Calculated properties

glassy Ga$_2$O$_3$, O vacancy holding one H (charge 0; as H on metal; the missing O was bonded to 3 Ga; nearest metals Ga at 1.9 Å, Ga at 2.1 Å, Ga at 2.3 Å, Ga at 3.1 Å and Ga at 3.1 Å) | DFT-HSE06 (remark: not checked against measurements; a learned potential made the glass) | energy relative to the average of the states with one more and one fewer electron (positive means this form is never stable): 0.62 eV
non-crystalline In–Ga–Zn oxide with [In]:[Ga]:[Zn] = 2:3:1, O vacancy with one H 3.0 Å away (charge 0; as H on metal; the missing O was bonded to 2 In, 1 Ga and 1 Zn; the metals nearest to the vacant site are In at 1.9 Å, In at 2.0 Å, In at 2.6 Å, In at 2.9 Å and In at 3.4 Å) | DFT-HSE06 (remark: not checked against measurements; a learned potential made the glass; the structure isn't a minimum in HSE06) | energy relative to the average of the states with one more and one fewer electron (positive means this form is never stable): 1.44 eV
amorphous InGaZnO$_4$ with a low mass density of 4.75 g cm⁻³, O vacancy (charge +1; the missing O was bonded to 2 In and 1 Ga; nearest metals Ga at 1.8 Å, In at 2.3 Å, In at 2.6 Å, Zn at 2.7 Å and Ga at 3.1 Å) | DFT-HSE06 (remark: not checked against measurements; a learned potential made the glass) | energy relative to the average of the states with one more and one fewer electron (positive means this form is never stable): 0.81 eV
non-crystalline In–Ga–Zn oxide with [In]:[Ga]:[Zn] = 3:1:2, interstitial H (charge 0; as H on metal; nearest metals Zn at 1.7 Å, In at 1.9 Å, In at 2.8 Å, Zn at 2.9 Å and Zn at 3.0 Å) | DFT-HSE06 (remark: not checked against measurements; a learned potential made the glass; the structure isn't a minimum in HSE06) | ½[ε(q+1/q) − ε(q/q−1)], positive if this form is never stable, counting only the hydride at -1: 2.40 eV
non-crystalline In–Ga–Zn oxide with [In]:[Ga]:[Zn] = 3:1:1, O vacancy holding one H (charge 0; as H on metal; the missing O was bonded to 2 In and 1 Zn; nearest metals In at 1.9 Å, Zn at 2.0 Å, In at 2.5 Å, Ga at 3.3 Å and In at 3.5 Å) | DFT-HSE06 (remark: not checked against measurements; a learned potential made the glass; it may ionize in a larger cell) | energy relative to the average of the states with one more and one fewer electron (positive means this form is never stable): 1.17 eV
amorphous Ga-Zn-O with Ga:Zn = 5:1, O vacancy (charge +1; the missing O was bonded to 4 Ga; nearest metals Ga at 1.8 Å, Ga at 2.0 Å, Ga at 2.2 Å, Ga at 2.4 Å and Ga at 3.0 Å) | DFT-HSE06 (remark: not checked against measurements; a learned potential made the glass) | energy relative to the average of the states with one more and one fewer electron (positive means this form is never stable): 1.20 eV
amorphous In-Zn-O with In:Zn = 2:1, interstitial H (charge 0; as H on metal; nearest metals Zn at 1.8 Å, Zn at 1.9 Å, Zn at 2.4 Å, In at 2.6 Å and In at 2.9 Å) | DFT-HSE06 (remark: not checked against measurements; a learned potential made the glass; the structure isn't a minimum in HSE06) | ½[ε(q+1/q) − ε(q/q−1)], positive if this form is never stable, counting only the hydride at -1: 2.13 eV
amorphous Ga-Zn-O with Ga:Zn = 1:5, O vacancy (charge +1; the missing O was bonded to 1 Ga and 3 Zn; nearest metals Ga at 1.7 Å, Zn at 2.0 Å, Zn at 2.6 Å, Zn at 2.8 Å and Ga at 3.2 Å) | DFT-HSE06 (remark: not checked against measurements; a learned potential made the glass) | energy relative to the average of the states with one more and one fewer electron (positive means this form is never stable): 0.70 eV